Computed values

rev-vdW-DF2 predicts that inward hopping of O at the Sc termination of ScSi(010) (axes c < a < b, the most weakly bound atom of an adsorbed layer of 5.2 O atoms/nm² (3 per cell), with the others left on the surface, from its most stable site up to 2.15 Å deep to that 2.15 to 4.3 Å deep) (remark: not checked against measurements; rough, as the saddle is mainly a motion of other atoms; the saddle leads to a state with a displaced host atom) has a zero-point energy correction to the barrier of -0.05 eV and a pre-exponential factor at 300 °C of 1.3e+13 s⁻¹.